Simulation summary

* Ti$_8$AlC$_4$ [C2/m], neutral $\mathrm{C_{i}}$, 26-atom simulation cell: HSE06 DOS within ~0.4 eV of E$_F$ 0.360 states/eV per atom
* Y$_3$Si$_2$ [P4/mbm]: WC DOS within ~0.4 eV of E$_F$ 0.829 states/eV per atom
* BaGa$_3$Al [I4mm], (100) slab, film 9.1 angstroms in thickness: r²SCAN DOS within ~0.2 eV of E$_F$ 0.518 states/eV per atom
* PtPd$_5$GeSi$_2$ [Amm2]: HSE06 DOS within ~0.2 eV of E$_F$ 0.163 states/eV per atom
* YAu$_6$Al [C2/m], neutral $\mathrm{V_{Al}}$, 32-atom simulation cell, with respect to the elemental phases: HSE06 (remark: doubtful: it includes the strain energy of another functional's geometry) formation energy E$_f$ 1.52 eV
* Mg$_5$MnPt$_6$ [Immm], (001) slab, film 18.7 angstroms in thickness: r²SCAN γ$_{surf}$ 1.58 J m⁻²
* OsAl [Pm-3m], (110) surface, 10.6 Å film: r²SCAN+rVV10 (remark: doubtful: it includes the strain energy of another functional's geometry) γ$_{surf}$ 2.96 J m⁻²
* Rb$_2$BaSn$_2$Se$_4$ [C2/m]: HSE12 computed E$_{gap}$ 1.31 eV
* Mg$_2$Rh [Cmcm]: r²SCAN+rVV10 DOS within ~0.2 eV of E$_F$ 0.272 states/eV per atom
* AuCuInSn$_3$ [P3m1]: r²SCAN DOS within ~0.4 eV of E$_F$ 0.362 states/eV per atom
* Mg$_3$Y$_3$Au$_2$Ga [P$\bar{6}$2m], neutral $\mathrm{V_{Y}}$, 27-atom simulation cell, with respect to the elemental phases: rev-vdW-DF2 (remark: doubtful: it includes the strain energy of another functional's geometry) formation energy E$_f$ 2.66 eV
* In5Ga3Te4Se4 [P3m1], I substituting for Se (site 2 of 4), 1 in 12: BLYP+D3(BJ) (remark: doubtful: it includes the strain energy of another functional's geometry) substitution energy E$_{sub}$ 0.34 eV
* NbV2C2 [R-3m], (11-20) surface, 6.0 Å film: r²SCAN DOS within ~0.2 eV of E$_F$ 0.783 states/eV per atom
* W2SSe2Te [P3m1], neutral Se vacancy (site 1 of 2), 24-atom cell: optB88-vdW computed largest eigenvalue gap in the neighborhood of the Fermi level 0.376 eV, computed energy gap between occupied and unoccupied states 0.376 eV
* BaAgSbSe$_3$ [P2$_1$/m]: GGA-PBEsol G$_{VRH}$ 20.90 GPa, Hill Young's modulus E$_H$ 53.33 GPa, Voigt-Reuss-Hill Poisson ratio ν$_{VRH}$ 0.276, longitudinal wave velocity of the polycrystalline aggregate 3.312 km s⁻¹, isotropic aggregate V$_S$ 1.842 km s⁻¹, Debye characteristic temperature from elastic data 203.3 K
* MnGa$_{12}$ [Im$\bar{3}$]: GGA-PBEsol incompressibility 76 GPa
* Zr$_6$RuBi$_2$ [P31m], $\mathrm{Na_{Zr}}$ (14-fold site), site fraction 1/18: GGA-PBEsol DOS within ~0.4 eV of E$_F$ 0.842 states/eV per atom
* K2CoV2O7 [P-421m]: PBEsol+U largest on-site spin moment 2.644 μ_B
* BaYF$_5$ [C2/c]: GGA-PBEsol computed largest eigenvalue gap in the neighborhood of the Fermi level 7.372 eV, computed energy gap between occupied and unoccupied states 7.372 eV
* Sr$_3$CaZn$_2$ [P4/mmm], neutral $\mathrm{V_{Ca}}$, 24-atom simulation cell: BLYP DOS within ~0.4 eV of E$_F$ 0.837 states/eV per atom
* IrCoGe$_4$ [P4/mmm], (101) slab, film 10.0 angstroms in thickness: r²SCAN+rVV10 work function 4.92 eV
* Ag2Se [Pnma], (010) surface, 4.8 Å film: HLE16 computed E$_{gap}$ 2.76 eV [lab value: bulk Ag2Se (P212121): band gap = 0.08 eV (293 K)]
* Ca$_5$Ir$_3$O$_{12}$ [P$\bar{6}$2m], $\mathrm{H_{O}}$ (5-fold site), site fraction 1/24: HSE06 (remark: doubtful: the average over energy may be far from the value at the Fermi level itself, and can even change the other way) DOS within ~0.4 eV of E$_F$ 0.260 states/eV per atom
* Ta$_2$NbWSi$_8$ [P2/m], neutral $\mathrm{V_{Ta}}$ (site 1 of 2), 24-atom simulation cell, with respect to the elemental phases: MACE-MPA-0 (machine-learned potential) formation energy E$_f$ 3.38 eV
* MnCoGe [P63/mmc], (10-10) surface, 13.9 Å film: LDA (remark: doubtful: it includes the strain energy of another functional's geometry) γ$_{surf}$ 2.50 J m⁻²
* La$_5$IrGa$_2$ [Pbam], neutral $\mathrm{V_{La}}$ (next to 2 Ir), 32-atom simulation cell, with respect to the elemental phases: r²SCAN+D3(BJ) formation energy E$_f$ 1.99 eV
* Ta$_3$C$_2$ [R$\bar{3}$m], $\mathrm{Zr_{Ta}}$ (6-fold site), site fraction 1/21: rev-vdW-DF2 DOS within ~0.4 eV of E$_F$ 0.319 states/eV per atom
* Ir3Pt [P4/mmm], (110) surface, 7.7 Å film: r²SCAN+SOC (remark: doubtful: it includes the strain energy of another functional's geometry) γ$_{surf}$ 2.81 J m⁻²
* HfPtNiIn, thin (110)-oriented layer, with a thickness of about 9 Å: rMS-RPBEl work function 4.06 eV
* BaIr2In5 [Immm]: PET-MAD-S 1.6 (machine-learned potential) lowest optical-branch frequency at the BZ center (negative for an imaginary mode) 36.12 cm⁻¹
* CaMg5Ga2 [C2/m]: HSE06 computed E$_{gap}$ 0.00 eV
* MgV$_2$Cl$_6$ [C2/m], neutral $\mathrm{Vac_{Cl}}$ (next to 2 Mg and 1 V), 27-atom simulation cell, with respect to the elemental phases: rVV10 (remark: not the ground state) formation energy E$_f$ 4.43 eV